Simulation summary

CaNi2Al in #51; r2SCAN; net spin moment: 0.00 Bohr magnetons per atom
Na2Mn2S3 in C2/c; r2SCAN+rVV10; bulk modulus: 41 GPa
Ca23MgTi4O32 in Cmmm; r2SCANh; net spin moment: 0.00 Bohr magnetons per atom
NaRhSe2 in #164, (10-11) surface plane; r2SCAN+rVV10; surface formation energy: 0.85 J/m^2
La2AuSi3 in #69, (111) surface plane; r2SCAN; work function φ: 3.58 eV
half-Heusler NbCoSb in F-43m, (210) surface; r2SCAN; work function φ: 4.13 eV
GaAlBi2 in #122; r2SCAN+rVV10; net spin moment: 0.00 Bohr magnetons per atom
Sr3NbO6 in #14; r2SCAN; E_form: -2.91 eV/atom
La9Al3N2 in #164; r2SCAN; theoretical density: 5.77 g cm⁻³; signed distance to the hull of all other phases (positive above): 44 meV/atom; cohesive energy per atom: 4.64 eV/atom; DOS at EF: 0.60 per eV per atom
FeSc7W12O48 in #1; r2SCAN; shear modulus: 25 GPa; Young's modulus E: 61 GPa
strontium zinc silicate in #113; HSE06; calculated smallest direct gap: 6.23 eV
ZrPtGe2 in P4/nmm, (103) surface; r2SCAN; work function φ: 4.55 eV